{"compound": "AsI4Li", "space_group": "C2/m", "method": "PBE+D3(BJ)", "average I-site bond length (3 nearest neighbors) [Å]": 2.892}